C5Ge4Si3 in P3m1, #156
functional: rev-vdW-DF2
remark: doubtful: it includes the strain energy of another functional's geometry
energy of formation: 0.6 eV/atom

Ti6Ru2CoNiCu2 in I4mm, #107
functional: MS0
energy of formation: -0.5 eV/atom

Ta2TiC3 in I4/mmm, #139
functional: RPA@r2SCAN
energy of formation: -0.8 eV/atom

MgPbGeO4 in Pmc21, #26
functional: DFT-PBEsol
energy of formation: -1.4 eV/atom

Mg4SnGeO8 in F-43m, #216
functional: DFT-PBEsol
energy of formation: -2.3 eV/atom

Mo2Si in I4/mcm
functional: RPA@r2SCAN
energy of formation: -0.3 eV/atom

LaAgSeS in P3m1, #156
functional: DFT-r2SCAN
energy of formation: -1.5 eV/atom

Co8Sn in I4/mmm, #139
functional: SOGGA
energy of formation: 0.0 eV/atom

InScAl6N8 in P3m1, #156
functional: WC
remark: doubtful: it includes the strain energy of another functional's geometry
energy of formation: -1.3 eV/atom

A15 Mo3Sn
functional: DFT (LDA)
energy of formation: 0.0 eV/atom

Mg6HgSe3Te4 in R3m
functional: DFT-PBEsol
energy of formation: -0.9 eV/atom

Hf6NiPt in Pm-3, #200
functional: DFT-HSE06
energy of formation: -0.2 eV/atom

MgAg2Zn in P4/mmm
functional: DFT-PBEsol
energy of formation: -0.2 eV/atom

Rb3NaAuICl2 in Pm
functional: DFT-PBEsol
energy of formation: -1.3 eV/atom

Sr2HgO2Cl2 in C2/m, #12
functional: LAK
remark: doubtful: it includes the strain energy of another functional's geometry
energy of formation: -2.3 eV/atom

Ba3MgAg2 in P4/mmm, #123
functional: DFT-HSE06
energy of formation: -0.2 eV/atom